DFT results

We ran LDA on PbPdPt2O6 (space group No. 65) and found that its calculated band gap is 0.00 eV.
We ran TASK on Mg2Cd8S6TeSe3 (space group Pm) (at 2 GPa) and found that its calculated band gap is 2.28 eV.
We ran rev-vdW-DF2 on W3Se4Te2 (space group No. 156) (pressurized to 3 GPa) and found that its calculated band gap is 0.63 eV.
We ran M06-SX on AgSe2O5 (space group No. 15) and found that its calculated band gap is 0.00 eV.
When NiSiP2 (space group P-4m2) is calculated with r2SCAN, the calculated band gap is 0.00 eV.
When LiSb3O8 (space group No. 12) is calculated with LDA, the calculated band gap is 0.31 eV.
When a two-dimensional crystal of SnZnSe2 (strained +1.2% along both in-plane axes) is calculated with HSE06@PBE, the calculated band gap is 1.84 eV.
When LiNbIrAl (space group P-42m) is calculated with HISS (remark: doubtful), the calculated band gap is 0.28 eV.
When NbMo3S4Se4 (space group No. 187) is calculated with LAK, the calculated band gap is 0.00 eV.
We ran WC on TiNi4Pt (space group No. 216) (pressurized to 10 GPa) and found that its calculated band gap is 0.00 eV.
When TiCo2Ge (space group No. 225) is calculated with PBEsol+DMFT, the calculated band gap is 0.00 eV.
We ran vdW-DF3-opt2 on C5H5Br2N (space group Pca21) (at 4.5 GPa) and found that its calculated band gap is 1.92 eV.
When NbMn2Ga (space group No. 225) is calculated with BEEF-vdW, the calculated band gap is 0.00 eV.
We ran PBEsol+DMFT on IrCo2AgAl4 (space group R-3m) and found that its calculated band gap is 0.00 eV.
We ran HSE03 on Hg4SSe3 (space group No. 156) (with the lattice vectors of Cd4SSe3) and found that its calculated band gap is 0.00 eV.
When RbMgP (space group No. 129) is calculated with HSE06, the calculated band gap is 2.29 eV.
When Sr9Te2SeC9 (space group No. 189) is calculated with HSE06, the calculated band gap is 1.80 eV.
We ran B3PW91 on CuGaTeS (space group No. 9) (biaxially strained by +2% in the (001) plane) and found that its calculated band gap is 1.83 eV.
When Y4AuZn (space group No. 123) is calculated with AM05, the calculated band gap is 0.00 eV.
When NbCoNi (space group Cmcm) is calculated with HSE06, the calculated band gap is 0.00 eV.
We ran HSE06 on VMo2 (space group I4/mmm) and found that its calculated band gap is 0.00 eV.
When Sn2As2Se5 (space group No. 164) (+4.5% shear, axes [1-100] and [0001]) is calculated with HSE03, the calculated band gap is 0.28 eV.
We ran r2SCAN on Hf2FeCoNi2GaAl (space group No. 25) and found that its calculated band gap is 0.00 eV.
When InAl3Sb2As2 (space group No. 160) (biaxially strained by -2.25% in the (0001) plane) is calculated with TPSS, the calculated band gap is 0.00 eV.